formation of HCO* and OH* from HCOOH* on iridium (111) precovered with CO at an areal density of 3.9 × 10¹⁴ cm⁻², 1.03 nm² cell by rev-vdW-DF2 (remark: this method missed its lab check on clean surfaces' barriers; any barrier to entering the layer is left out) -> energy of the transition state relative to the gas-phase reactant -0.20 eV
W at the coincidence interface of Cu(111) with β-Si3N4(0001), one solute atom per 0.50 nm², matched at 9:1 surface cells, rotated by 0°, Si3N4 strained by -0.3% and -0.3% by r²SCAN (remark: not checked against measurements; an idealized interface, with no sites tried inside the Si3N4; the fracture surfaces are metastable; the conductor would break within itself first; holds only for this coverage, as the guest rebuilds the face; includes a transfer of charge that parted faces wouldn't have) -> free-surface segregation energy from a substitutional site in bulk Cu (negative if bound) (solute on the Si3N4 fracture surface) -1.47 eV
adsorbate-free Ru(0001), band of the symmetric Ru-O stretch of O bonded to C and three Ru (mixed with the motion of the slab's own bonds; skeletal bend at Ru bonded to O and 9 Ru; one mode per cell) at the reacting site before the step OMe* → H2C=O* + H* (earlier: OMe is adsorbed alone), 1.0 nm² cell by r2SCAN+rVV10 (remark: not checked against measurements) -> infrared intensity (per cell, field normal to the surface) 0.8 km/mol
α-cristobalite SiO2(101) at a surface fluorine density of 4.9 nm⁻², ligand transfer F* + SnCl4 → Cl* + SnFCl3, which hands Cl to a top Si atom (originally bonded to 3 O and 1 F), 1.63 nm² cell by r2SCAN+rVV10 (remark: this method missed its lab check on barriers) -> activation barrier (from the adsorbed state) 1.49 eV, transition-state energy (relative to the separated reactants) 1.11 eV, reverse barrier (from the adsorbed products) 0.71 eV, overall barrier (largest rise from any state to a later one, desorption included) 1.49 eV
underdense amorphous InGaZnO4 of density 5.53 g/cm³, O atom (neighbours Ga at 1.81 Å (which has 5 O), Zn at 1.92 Å (4 O), Zn at 1.93 Å (4 O); 3.36 Å from the defect) at an O vacancy (charge 0; the missing O was bonded to 2 In and 1 Ga; nearest metals Ga at 1.2 Å, In at 1.8 Å, In at 2.6 Å, Ga at 3.3 Å and Zn at 3.6 Å) by r2SCAN with half a core hole (remark: such values missed their lab check; a learned potential made the glass) -> shift of the onset of the O K-edge absorption (relative to the same atom without the defect) 0.07 eV, shift of the centroid of the O K-edge absorption (relative to the same atom without the defect) 0.10 eV
glassy As2Se3, one CH4 molecule, at one cell's bottleneck, in a ring of 6 As and 5 Se atoms, centred 2.08 Å from the nearest atom of the undisturbed glass, closest contact H to As 2.60 Å by r2SCAN on r2SCAN+rVV10 geometries (remark: not checked against measurements; a learned potential made the glass; one of the path's saddles is unconfirmed, so the barrier may be too low; a lower path may be missing) -> barrier to permeation (highest point of the easiest path through the glass, relative to the free gas) 1.53 eV, barrier to diffusion (highest point of the easiest path through the glass, relative to the lowest site) 1.25 eV
polar orthorhombic (Pca21) HfO2 with Sc on 3.12% of the cation sites and V on 3.12% of the cation sites, stress-free, one quasi-random Hf30ScVO64 cell, single domain, axis 1 the long one and 3 along the polarization as counted from fluorite by GGA-PBEsol (remark: not checked against measurements) -> elastic constant C11 333 GPa, elastic constant C22 377 GPa, elastic constant C33 376 GPa, elastic constant C23 122 GPa, elastic constant C13 100 GPa, elastic constant C12 125 GPa
hydroxyl-terminated bixbyite In2O3(111) with 3.4 bridging OH groups per square nanometer, Si atom (in C4H13N2Si; bonded to H and 2 N, and to O of the surface) of the adsorbed product of the step O-H* + SiH(NMe2)3 → O-SiH(NMe2)2* + HNMe2, coverage 0.56 per nm² by PBEsol ΔSCF on r2SCAN+rVV10 geometries (remark: not checked against measurements; the product may have lower forms) -> core-level Si 2p3/2 binding-energy shift (relative to Si bonded to H and 3 N in gaseous SiH(NMe2)3) -0.51 eV